Crystal & Case & Method & Remark & Result \\
\hline
CH$_2$C* dissociation to CHC* + H* on N/Ir(111) with 3.9 N atoms/nm² & cell cross-section 1.03 nm^2 & RPBE//rev-vdW-DF2 & not checked against measurements & ΔE$_r$ (each adsorbed species calculated separately) 0.98 eV \\
hydroxylated α-cristobalite SiO$_2$(101) with 4.9 single silanols per nm² & reaction O-GaEt2* + O3 → O-GaEt(OOOEt)* (oxidant's insertion; following O-H* + GaEt3 → O-GaEt2* + C2H6; the grafted Ga is bonded to one O and one OH of the surface), periodic surface cell, 1.63 nm² & HSE06-D3(BJ)//r2SCAN+rVV10 & not checked against measurements & energy change on going from the separated reactants to the product -3.21 eV; reaction energy at the most stable site found, from separated reactants to product -3.39 eV \\